Computed values

Within DFT-r2SCAN, MgCu4Al [F-43m] is found to have a unscreened plasma energy of free electrons of 7.25 eV, a lowest plasmon of 13.18 eV, a plasmonic quality −ε1/ε2 at 633 nm of 0.48, a sunlight absorbed by an opaque piece of 29 %, a daylight through a 10 nm film of 23 % and a mean interband ε2 from 800 to 2500 nm of 20.
Li2Ca [Fd-3m, #227] was studied in DFT-r2SCAN, where its unscreened plasma energy of free electrons equals 5.63 eV, its lowest plasmon equals 5.26 eV, its plasmonic quality −ε1/ε2 at 633 nm equals 5.1, its sunlight absorbed by an opaque piece equals 11 %, its daylight through a 10 nm film equals 73 % and its mean interband ε2 from 800 to 2500 nm equals 5.4.
Within DFT-r2SCAN, Y2PtAuAl4 [Amm2, #38] is found to have a unscreened plasma energy of free electrons of 3.51 eV, a least unscreened plasma energy over polarisations of 2.42 eV, a lowest plasmon of 15.08 eV, a sunlight absorbed by an opaque piece of 46 %, a daylight through a 10 nm film of 20 % and a width of hyperbolic range of 0.00 eV.
Within DFT-r2SCAN, Sc3Cu8Ag [P3m1] is found to have a unscreened plasma energy of free electrons of 3.32 eV, a least unscreened plasma energy over polarisations of 2.69 eV, a lowest plasmon of 11.04 eV, a plasmonic quality −ε1/ε2 at 633 nm of 0.35, a sunlight absorbed by an opaque piece of 36 % and a daylight through a 10 nm film of 31 %.